First-principles data

| Formula | Case | Functional | Remark | Result |
|---|---|---|---|---|
| single Sn adatom on a defect-free, free-standing h-BN monolayer | - | RPBE on r2SCAN+rVV10 geometries | not checked against measurements; assumes that the spin changes freely | barrier to pass through the sheet from where it lands 8.14 eV |
| dimer-reconstructed Ge(100)-(2×1) surface with each dimer atom capped by one H | etch step (*Ge)2(*GeH)GeH + H2O(g) → (*Ge)(*GeH)GeH(OH) + *GeH (H2O breaking the Ge-Ge back bond), cell area 1.28 nm² | transition-state theory on ωB97M-V//r2SCAN+rVV10 | r2SCAN+rVV10 missed its lab check on barriers | log10 of the rate of crossing the barrier in s⁻¹ (from the gas at 1 Torr, per free site, 25 °C) -23.6; log10 of the rate of crossing the barrier in s⁻¹ (from the gas at 1 Torr, per free site, 250 °C) -12.5; log10 of the rate of crossing the barrier in s⁻¹ (from the gas at 1 Torr, per free site, 600 °C) -6.4; log10 of the rate constant of crossing the barrier in s⁻¹ (from the adsorbed state, 25 °C) -18.3; log10 of the rate constant of crossing the barrier in s⁻¹ (from the adsorbed state, 250 °C) -5.7 |
| the gas-phase dissociation GeCl2 → GeCl + Cl | - | PBE0-D3(BJ)//ωB97X-D3(BJ) | not checked against measurements | bond dissociation energy at 0 K 4.07 eV |
| heavily aluminum-doped 3C-SiC (F-43m) with 1.56% silicon-site substitution (7.6×10²⁰ cm⁻³) | periodic dopants in charge state q = 0, undoped lattice parameters from r2SCAN, w/o SOC | HSE06 on r2SCAN geometries | this method missed its lab check | optical effective mass (undoped host with as many holes in rigid bands) 0.665 m_e; unscreened plasma energy (undoped host with as many holes in rigid bands) 1.25 eV |